Calculated properties

1. Hf4NbMoC6 (C2/m): r²SCAN+rVV10+SOC V/N 11.8 Å3/atom